DFT results

We ran DFT-r2SCAN on Ni3Al4 [Ia-3d] and found that its distance between the nearest nickel and aluminum atoms is 2.42 angstrom.

We ran r2SCAN+rVV10 on Sr2BiGaSe5 [Cmc21] and found that its hole mass along the a-axis is 0.54 m₀, its m_h* (∥ c) is 0.66 m₀ and its m_h* along b is 1.6 m₀.

We ran DFT-r2SCAN on La2Pt3GaSn4 [P-4m2] and found that its L* (CIELAB colour) is 77, its CIELAB red-green coordinate a* is 1, its b* value is 2 and its CIELAB chroma C* is 2.

We ran DFT-r2SCAN on Hf2AgAu [Pmma] and found that its reflectance at 450 nm is 57 %, its reflectance at 550 nm is 49 %, its reflectance at 633 nm is 49 % and its reflectance at 650 nm is 50 %.

When Mg4WRh5 [P4/mmm] is calculated with DFT-r2SCAN, the DOS(E_F) (with SOC) is 0.53 per eV per atom and the E_coh (SOC) is 4.46 eV/atom.

We ran DFT-r2SCAN on CmFe2AsN [Cmcm] and found that its distance between the nearest iron and nitrogen atoms is 1.93 angstrom, its distance between the nearest iron and arsenic atoms is 2.41 angstrom and its shortest Cm–N bond length is 2.57 angstrom.

When Ca6As2NS [P21/c] is calculated with DFT-r2SCAN, the plasma energy is 0.83 eV, the rms electron group velocity at E_F is 1.79 ×10⁵ m/s, the ρ_0 × λ is 139 ×10⁻¹⁶ Ω m², the lowest Drude plasma frequency is 0.75 eV, the maximum Drude plasma frequency is 0.94 eV and the product of bulk resistivity and mean free path (ρ_0λ) along the optimal axis is 103 ×10⁻¹⁶ Ω m².

We ran DFT-r2SCAN on Zr5Rh2Al4 [Pbam] and found that its Zr 4d electron count per atom (filled states) is 3.1, its Zr 4d-band center vs. E_F (occupied states) is -2.32 eV, its Rh 4d electron count per atom (filled states) is 8.3, its Rh 4d-band center vs. E_F (occupied states) is -3.39 eV, its Al 3p electron count per atom (filled states) is 2.3 and its Al 3p-band center vs. E_F (occupied states) is -2.72 eV.

When NiSn(BO3)2 [R-3] is calculated with DFT-HSE06, the largest sphere-integrated Ni moment magnitude is 1.75 Bohr magnetons.

We ran r2SCAN+U+rVV10 shifted to the HSE06 gap on V(NH3)3F3 [P21/c] and found that its refractive index at 589 nm at 42° to the c axis is 1.52, its n (E ∥ b, λ = 589 nm) is 1.52 and its 589 nm refractive index along an indicatrix axis inclined at 41° to a is 1.54.

We ran DFT-r2SCAN on BaSeO4 [Pnma] and found that its rate of change of the band gap with pressure is 45.2 meV/GPa, its calculated ∂E_g/∂(ln V) is -2.32 eV, its calculated dE_g^dir/d ln V is -2.03 eV and its bulk modulus is 51.3 GPa.

When Ca2Cu3P4 [Ibam] is calculated with DFT-r2SCAN, the resistivity–mean free path product along the worst axis is 32.7 ×10⁻¹⁶ Ω m².

We ran DFT-r2SCAN on ZrTa5Nb6 [Immm] and found that its EFG V_zz (Zr) is -1.17 ×10²¹ V/m², its Zr-site field-gradient asymmetry parameter is 0.81, its absolute value of the nuclear quadrupole coupling constant of zirconium is 4.98 MHz and its highest zero-field quadrupole resonance frequency of the Zr nuclei is 1.36 MHz.

When BeCr2Se4 [Fd-3m] is calculated with DFT-r2SCAN, the ΔE_f is -0.86 eV/atom.

We ran r2SCAN shifted to the HSE06 gap on Ba2CeAg5S6 [C2/m] and found that its calculated absorption onset relative to the band gap is 1.29 eV, its photon energy hν at the 10 per micron onset of direct absorption is 4.18 eV, its direct optical absorption coefficient α at λ = 589 nm is 0.00 per μm and its η_max of an ideal 0.5 μm thick solar cell (direct transitions only) is 2.9 %.

When Cr2Mn3C2 [C2/c] is calculated with DFT-r2SCAN, the shear modulus μ is 92.4 GPa, the Young's modulus is 229 GPa, the Poisson ratio is 0.24, the ρ is 6.80 g cm⁻³, the bulk modulus is 145 GPa and the universal elastic anisotropy index is 1.5.